{"compound": "bare W(110)", "system": "reaction [C2H3O2]* + WF6 → F* + [C2H3O2]WF5* at a full inhibitor layer of acetic acid (bound by AcOH → C2H3O2* + ½ H2; 7.4 per nm²), less one molecule per cell,, 1.48 nm² cell, gas at 10 Pa", "method": "transition-state theory on optB88-vdW//r2SCAN+rVV10", "remark": "not checked against measurements; a higher saddle may lie on the way; an unconfirmed saddle; with estimated vibrations", "log10 of the reverse rate constant in s⁻¹ (400 °C)": -1.1}
{"compound": "amorphous HfO2 with 6.7 OH per nm²", "system": "tetrakis(dimethylamido)hafnium adsorbed on a full inhibitor layer of benzotriazole (bound by benzotriazole + OH* → C6H4N3* + H2O; 4.2 per nm²), 1.19 nm² cell", "method": "transition-state theory on rev-vdW-DF2//r2SCAN+rVV10", "remark": "not checked against measurements; one patch of a glass that a learned potential made; with estimated vibrations", "log10 of the rate constant of molecular desorption in s⁻¹ (150 °C)": 11.8}
{"compound": "disordered RuO2 layer on Ru(0001), with 3.8 OH per nm² (a model of ruthenium's native oxide)", "system": "reaction [C4H9S]* + MoCl5 → Cl* + [C4H9S]MoCl4 at a full inhibitor layer of butanethiol (bound by BuSH + OH* → C4H9S* + H2O; 3.8 per nm²), 1.57 nm² cell", "method": "r2SCAN+rVV10", "remark": "not checked against measurements; an unconfirmed saddle; one patch of a glass that a learned potential made", "transition-state energy (relative to the separated reactants) [eV]": -0.90}
{"compound": "bare Ru(10-10)", "system": "reaction MoO2Cl2 → MoOCl2* + O* at a full inhibitor layer of aniline (bound by aniline → C6H6N* + ½ H2; 3.3 per nm²), 0.92 nm² cell, gas at 10 Pa", "method": "transition-state theory on optB88-vdW//r2SCAN+rVV10", "remark": "not checked against measurements; an unconfirmed saddle; its electronic state is in doubt; r2SCAN+rVV10's magnetism here may be an artefact; the inhibitors move aside, over an unknown barrier; the product can fall back, so it assumes a further step that takes 1 s; with estimated vibrations", "log10 of the net rate per site in s⁻¹, ignoring competing reactions (250 °C)": 1.1, "log10 of the net rate per site in s⁻¹, ignoring competing reactions (400 °C)": -2.1, "log10 of the net rate per site in s⁻¹, ignoring competing reactions (550 °C)": -4.2}
{"compound": "pristine TiN(100)", "system": "tricarbonyl(trimethylenemethane)ruthenium adsorbed on a full inhibitor layer of 1,3-dimethylimidazol-2-ylidene (bound by IMe → C5H7N2* + ½ H2; 3.4 per nm²), 1.78 nm² cell", "method": "transition-state theory on optB88-vdW//r2SCAN+rVV10", "remark": "not checked against measurements; its electronic state is in doubt; with estimated vibrations", "Arrhenius activation energy of molecular desorption (250 °C) [eV]": 0.76, "log10 of the rate constant of molecular desorption in s⁻¹ (150 °C)": 8.4, "log10 of the rate constant of molecular desorption in s⁻¹ (250 °C)": 10.2, "log10 of the rate constant of molecular desorption in s⁻¹ (350 °C)": 11.4}
{"compound": "amorphous TiO2 surface with 4.1 OH groups per nm² after chemisorption of Mo(C6H6)2 as Mo(C6H6)* with elimination of C6H6", "system": "reaction Mo(C6H6)* + H2 → Mo(H2)* + C6H6 (with the co-reactant's H-H bond parted), 1.46 nm² cell, gas at 10 Pa", "method": "transition-state theory on r2SCAN+rVV10", "remark": "not checked against measurements; a lower path may exist; a spin crossing wasn't calculated; one patch of a glass that a learned potential made; the precursor's own reaction is doubtful", "Arrhenius activation energy of the reaction from the adsorbed state (250 °C) [eV]": 1.02, "log10 of the prefactor of the reaction from the adsorbed state in s⁻¹ (250 °C)": 13.0, "log10 of the rate constant of the reaction from the adsorbed state in s⁻¹ (250 °C)": 3.2, "log10 of the reaction probability per collision (250 °C)": -9.4}
{"compound": "hydroxylated monoclinic ZrO2(-111), with 4.5 bridging OH per nm², carrying the product of O-H* + MoO2(acac)2 → O-MoO2(acac)* + Hacac", "system": "H2 adsorbed, 1.33 nm² cell", "method": "r2SCAN+rVV10", "remark": "not checked against measurements", "molecular adsorption energy (negative if bound) [eV]": -0.18}
{"compound": "bare Cu(111)", "system": "reaction [C2H3O2]* + Ru(chd)(CO)3 → [C2H3O2]Ru(chd)(CO)2* + CO (Ru(chd)(CO)3 = tricarbonyl(1,3-cyclohexadiene)ruthenium) at a full inhibitor layer of acetic acid (bound by AcOH → C2H3O2* + ½ H2; 6.7 per nm²), 1.48 nm² cell, gas at 10 Pa", "method": "transition-state theory on rev-vdW-DF2//r2SCAN+rVV10", "remark": "not checked against measurements; an unconfirmed saddle; with estimated vibrations", "log10 of the net rate per site in s⁻¹, ignoring competing reactions (150 °C)": -21.7, "log10 of the net rate per site in s⁻¹, ignoring competing reactions (250 °C)": -17.6, "log10 of the net rate per site in s⁻¹, ignoring competing reactions (350 °C)": -14.8}
{"compound": "amorphous SiO2 surface with an OH density of 4.1 nm⁻²", "system": "tetrakis(dimethylamido)molybdenum adsorbed on a full inhibitor layer of bis(dimethylamino)dimethylsilane (bound by SiMe2(NMe2)2 + H* → SiC4H12N* + C2H7N; 2.1 per nm²), less one molecule per cell,, 1.45 nm² cell", "method": "transition-state theory on HSE06-D3(BJ)//r2SCAN+rVV10", "remark": "not checked against measurements; one patch of a glass that a learned potential made; the reference layer relaxed to a lower form; the slab has a lower form; with estimated vibrations", "log10 of the rate constant of molecular desorption in s⁻¹ (150 °C)": 10.0, "log10 of the rate constant of molecular desorption in s⁻¹ (250 °C)": 11.7, "log10 of the rate constant of molecular desorption in s⁻¹ (350 °C)": 12.8}
{"compound": "β-Si3N4(0001) with 6.0 OH and 6.0 NH per nm², carrying the product of O-H* + Ru(cymene)(chd) → O-Ru(cymene)(chd·H)*", "system": "reaction Ru(cymene)(chd·H)* + H2 → Ru(chd·H)(H2)* + cymene, 1.50 nm² cell", "method": "HSE06-D3(BJ)//r2SCAN+rVV10", "remark": "not checked against measurements; the slab has a lower form", "reaction energy (from the separated reactants to the separated products) [eV]": 0.99}
{"compound": "amorphous Al2O3 with 7.2 OH per nm²", "system": "reaction O-H* + MoCl5 → O-MoCl4* + HCl at a full inhibitor layer of trimethoxy(phenyl)silane (bound by SiPh(OMe)3 + H* → SiC8H11O2* + CH4O; 1.8 per nm²), less one molecule per cell,, 1.11 nm² cell", "method": "HSE06-D3(BJ)//r2SCAN+rVV10", "remark": "not checked against measurements; one patch of a glass that a learned potential made; the slab has a lower form", "transition-state energy (relative to the separated reactants) [eV]": -1.17, "activation barrier (from the adsorbed state) [eV]": 0.63, "shift of the transition-state energy by the inhibitor (inhibited less uninhibited surface, each at its best site) [eV]": 0.27, "reaction energy (from the separated reactants to the adsorbed products) [eV]": -2.18, "reaction energy (from the separated reactants to the separated products) [eV]": -1.86}
{"compound": "4H-SiC(0001) slab with every top-layer silicon atom terminated by one hydrogen atom", "system": "reaction Si-H* + Ru(dmbd)(CO)3 → Si-Ru(CO)3(dmbd·H)* (Ru(dmbd)(CO)3 = tricarbonyl(2,3-dimethylbutadiene)ruthenium), 0.98 nm² cell", "method": "rev-vdW-DF2//r2SCAN+rVV10", "remark": "not checked against measurements; on the hexagonally stacked one of this polytype's two terraces", "reaction energy (from the separated reactants to the adsorbed products) [eV]": 1.30}
{"compound": "OH/H-terminated Si0.5Ge0.5(100) (Si-OH and Ge-H on every dimer, alternating from side to side along the row)", "system": "reaction O-H* + Ru(tmm)(CO)3 → O-Ru(CO)3(tmm·H)* (Ru(tmm)(CO)3 = tricarbonyl(trimethylenemethane)ruthenium) at a full inhibitor layer of (dimethylamino)trimethylsilane (bound by SiMe3(NMe2) + H* → SiC3H9* + C2H7N; 3.3 per nm²), less one molecule per cell,, 1.22 nm² cell, gas at 10 Pa", "method": "transition-state theory on optB88-vdW//r2SCAN+rVV10", "remark": "not checked against measurements; one random arrangement of the alloy; with estimated vibrations", "Arrhenius activation energy of the reaction from the adsorbed state (250 °C) [eV]": 1.34, "log10 of the rate constant of the reaction from the adsorbed state in s⁻¹ (250 °C)": -0.9, "log10 of the reverse rate constant in s⁻¹ (250 °C)": 4.4, "log10 of the forward rate per site in s⁻¹, ignoring the reverse reaction (250 °C)": -8.2}
{"compound": "Mo(110), with half a layer of O in threefold hollows (2×1)", "system": "reaction [C2H6N]* + Ru(EtCp)2 → EtCp* + [C2H6N]Ru(EtCp) (Ru(EtCp)2 = bis(ethylcyclopentadienyl)ruthenium) at a full inhibitor layer of (dimethylamino)trimethylsilane (bound by SiMe3(NMe2) → SiC3H9* + C2H6N*; 1.1 per nm²), 1.82 nm² cell", "method": "rev-vdW-DF2//r2SCAN+rVV10", "remark": "not checked against measurements; a structure isn't fully relaxed; from a constrained structure, not a true saddle; the products lie above the transition state", "transition-state energy (relative to the separated reactants) [eV]": 2.47}
{"compound": "Mo native oxide, modeled as a-MoO3 with 4.1 OH/nm²", "system": "H2 adsorbed on a full inhibitor layer of butanethiol (bound by BuSH + OH* → C4H9S* + H2O; 4.1 per nm²), 1.46 nm² cell", "method": "transition-state theory on r2SCAN+rVV10", "remark": "this method missed its lab check on layers' densities and losses; one patch of a glass that a learned potential made", "log10 of the prefactor of molecular desorption in s⁻¹ (250 °C)": 12.8, "log10 of the rate constant of molecular desorption in s⁻¹ (250 °C)": 13.0, "log10 of the rate constant of molecular desorption in s⁻¹ (350 °C)": 13.0, "log10 of the rate constant of molecular desorption in s⁻¹ (450 °C)": 12.9}
{"compound": "pristine Si–Co–Si trilayer-terminated CoSi2(111)", "system": "reaction MoO2Cl2 → MoO2Cl* + Cl* at a full inhibitor layer of (dimethylamino)trimethylsilane (bound by SiMe3(NMe2) → SiC5H14N* + H*; 2.7 per nm²), less one molecule per cell,, 1.10 nm² cell", "method": "rev-vdW-DF2//r2SCAN+rVV10", "remark": "not checked against measurements; from a constrained structure, not a true saddle", "transition-state energy (relative to the separated reactants) [eV]": -2.31, "shift of the transition-state energy by the inhibitor (inhibited less uninhibited surface, each at its best site) [eV]": 0.24}